Computed values

the aqueous complexation reaction [Sn(OH)₆]²⁻ + C₆H₆O₂ = [Sn(C₆H₄O₂)(OH)₄]²⁻ + 2 H₂O (ligand, in any protonation state: catecholate) was studied in ωB97M-V/SMD//B3LYP-D4 with no outer waters (remark: not checked against measurements, and ωB97M-V/SMD's mean absolute error on binding constants is 9.3 log units), where its log10(Keq) at T = 25 °C equals 11.0 and its ΔrG° at 25 °C equals -62.6 kJ/mol. Within PBE0-D3(BJ)/SMD//B3LYP-D4 with no outer waters, the reaction [Zr(OH)₄(H₂O)₂] + C₄H₇NO₄ ⇌ [Zr(C₄H₅NO₄)(OH)₂(H₂O)₂] + 2 H₂O in aqueous solution (ligand, in any protonation state: iminodiacetate) (remark: not checked against measurements, and ωB97M-V/SMD's mean absolute error on binding constants is 9.3 log units) is found to have a log10(Keq) at T = 25 °C of 14.6. Within PBE0-D3(BJ)/SMD//B3LYP-D4 with 12 explicit outer waters, the aqueous-phase addition reaction [Ge(HPO₄)(OH)₄]²⁻ + H₃PO₄ → [Ge(HPO₄)(H₂PO₄)(OH)₃(H₂O)]²⁻ (ligand, in any protonation state: phosphate) (remark: not checked against measurements, and ωB97M-V/SMD's mean absolute error on binding constants is 2.5 log units) is found to have a log10(Keq) at T = 25 °C of 4.1. the aqueous complexation reaction [Ge(OH)₆]²⁻ + C₇H₆O₃ = [Ge(C₇H₄O₃)(OH)₄]²⁻ + 2 H₂O (ligand, in any protonation state: salicylate) was studied in ωB97M-V/C-PCM//B3LYP-D4 with no outer waters (remark: not checked against measurements, and ωB97M-V/SMD's mean absolute error on binding constants is 9.3 log units), where its log10(Keq) at T = 25 °C equals 16.0.